Computed values

Q: What does LDA give for a GaSe-type In2SSe homobilayer with S-terminated inner faces, Se-terminated outer faces and In pairs mid-layer, sliding from the AbbA BccB to the AbbA CaaC stacking (sites lettered from the bottom, anions in capitals) (remark: not checked against measurements)?
A: The energy of a shear domain wall (Frenkel-Kontorova model) is 0.770 eV/nm, the energy of a tensile domain wall (Frenkel-Kontorova model) is 1.292 eV/nm and the width of a tensile domain wall (Frenkel-Kontorova model) is 5.04 nm.

Task: estimate the rev-vdW-DF2 result for an antiparallel CdI2-type bilayer of ZnBr2 shearing from AbC AcB into AbC BaC stacking (sites lettered from the bottom, anions in capitals) (remark: not checked against measurements; sensitive to the choice of valence shells).
Answer: energy of a shear domain wall (Frenkel-Kontorova model) 0.379 eV/nm, energy of a tensile domain wall (Frenkel-Kontorova model) 0.685 eV/nm and width of a tensile domain wall (Frenkel-Kontorova model) 5.59 nm